| crystal | symmetry | case | method | remark | result |
|---|---|---|---|---|---|
| a-HfO2 functionalized with OH at 6.7 groups/nm² | - | C atom (in C11H24HfN3; bonded to H, 2 C and Hf; one of 5 alike) of reacted HfCp(NMe2)3 (split into C9H17HfN2 (on O) and C2H7N (with H from the slab, with no bond to the surface)), areal coverage of 0.84 per square nanometer | r2SCAN ΔSCF on r2SCAN+rVV10 geometries | not checked against measurements; one small patch, and a learned potential made the glass; other products may be lower | BE(C 1s) − BE(C 1s of C bonded to H, 2 C and Hf in gaseous HfCp(NMe2)3) -1.67 eV; initial-state part of the C 1s shift (relative to C bonded to H, 2 C and Hf in gaseous HfCp(NMe2)3) -0.73 eV; final-state (screening) part of the C 1s shift (relative to C bonded to H, 2 C and Hf in gaseous HfCp(NMe2)3) -0.94 eV |
| 2H-MoS2 | P6_3/mmc | C interstitial (C_{i}) | r2SCAN+rVV10 | - | Bader charge of the C atom in charge state -1 -1.05 e; Bader charge of the C atom in charge state -2 -1.04 e |
| low-quartz SiO2 (0001) surface covered with geminal silanols at 9.7 OH groups per nm² | - | etch step (*O)SiF3 + HBr(g) → *OH + SiBrF3(g) (HBr breaking the last Si-O back bond; once the site has reacted with 1 HF), simulation cell of 1.44 nm² | transition-state theory on r2SCAN+rVV10 | this method missed its lab check on barriers | log10 of the elementary-step rate per free surface site in s⁻¹ from the gas at p = 1 Torr and T = 25 °C -21.1; log10 of the elementary-step rate per free surface site in s⁻¹ from the gas at p = 1 Torr and T = 250 °C -11.2; log10 of the elementary-step rate per free surface site in s⁻¹ from the gas at p = 1 Torr and T = 600 °C -5.8; log10(k/s⁻¹) for barrier crossing from the adsorbed state at 25 °C -14.7; log10(k/s⁻¹) for barrier crossing from the adsorbed state at 250 °C -3.2 |
| rutile SnO2 | P42/mnm | Co on Sn's site | DD-RSH-CAM | less sure for a partly filled d or f shell; the host's gap may be too wide; this method missed its lab check | (1+/0) charge transition level above the VBM 1.55 eV; (1+/0) charge transition level below the CBM 2.59 eV; (0/1-) charge transition level above the VBM 2.02 eV; (0/1-) charge transition level below the CBM 2.13 eV; (1-/2-) charge transition level above the VBM 3.70 eV; (1-/2-) charge transition level below the CBM 0.44 eV |
| wurtzite Al0.67Sc0.33N with In on 8.33% of the cation sites | - | stress-free, one quasi-random Al28Sc16In4N48 cell | r2SCAN+rVV10 | the same calculation in HSE06 missed its lab check | calculated band gap (counting any defect levels) 3.56 eV |
| Pca2_1 ZrO2 (110) slab in vacuum (5 cation layers) | - | polar axis along c, clean surfaces | one-shot HSE06 on r2SCAN+rVV10 orbitals and geometries | not checked against measurements; the k-mesh can miss a band edge | E_vac − E_VBM at the surface with the higher E_vac 6.27 eV; ionisation energy I measured to the lower of the slab's two vacuum levels 6.14 eV; electron affinity χ on the side with the higher vacuum level 1.51 eV; EA (lower-vacuum-level face) 1.39 eV; calculated band gap (counting any surface states) 4.75 eV |
| wurtzite BeO | P63mc | Sb on Be's site, charge +1, no free-carrier scattering, averaged over directions | r2SCAN + T-matrix and Boltzmann transport | this method missed its lab check on dopants that give free carriers; the defect's scattering is probably a little low | threshold defect concentration (10% decrease in lattice thermal conductivity κ_lat, 300 K) 3.5e+18 cm^-3; threshold defect concentration (50% decrease in lattice thermal conductivity κ_lat, 300 K) 3.9e+19 cm^-3 |
| 4H-SiC | - | substitutional Ti on the C site (Ti_{C}), at the 2b position with 4 silicon neighbors averaging 1.88 Å away, atoms exchanged with the elements in their pure form | HSE06 | a hybrid suits this metal reservoir poorly; not checked against measurements | formation energy with the Fermi level at midgap 6.50 eV; preferred defect charge q with the electron chemical potential at mid-gap 1 e; E_form at the VBM (q = +3) 3.25 eV; E_form at the VBM (q = +2) 3.41 eV; E_form at the VBM (q = +1) 4.93 eV; E_form at the VBM (q = 0) 7.50 eV |
| Sn2Au | Pbca | r2SCAN-optimized geometry with lattice parameters a < b < c | LAK | - | Sharvin conductance per unit area through the (111) plane 0.264 ×10¹⁵ S/m² |
| non-crystalline In-Ga oxide of metal composition In:Ga = 3:1 | - | In atom (bonded to 6 O at 2.11 to 2.53 Å), non-defective cell, melt-quench realization 4 | r2SCAN | such values missed their lab check, which had only other elements; a learned potential made the glass | quadrupole coupling constant C_Q of ¹¹⁵In 245 MHz; electric field gradient asymmetry parameter 0.50 |
| Si2 on tetragonal WSi2(112) with Si termination | - | - | rev-vdW-DF2 | the surface itself rearranges | d_min(Si_ads-Si_surf) 2.33 Å; minimum bond length from adsorbed-species silicon to surface tungsten 2.75 Å; d(Si–Si) in the adsorbate 2.40 Å |
| bare (110) face of tungsten | - | bis(tert-butylimido)bis(dimethylamido)molybdenum adsorbed, 10 Pa gas pressure, 1.48 nm² cell | transition-state theory on rev-vdW-DF2//r2SCAN+rVV10 | this method missed its lab check on desorption | lg θ_eq for molecular adsorption at 250 °C, with no reactions considered 0.0 |